According to PBEsol, antisite disorder in Al2Lu (space group Fd-3m) (long-range order parameter 0.76, where 1 is ordered and 0 random) has a typical distance from Lu to the nearest Lu of 3.29 Å, a typical distance from Lu to the nearest Al of 3.09 Å and a typical distance from Al to the nearest Al of 2.68 Å.

According to PBEsol, LuSi (amorphous) (melt-quenched) (remark: a learned potential made the glass) has a typical distance from Lu to the nearest Lu of 3.30 Å, a typical distance from Lu to the nearest Si of 2.77 Å and a typical distance from Si to the nearest Si of 2.42 Å.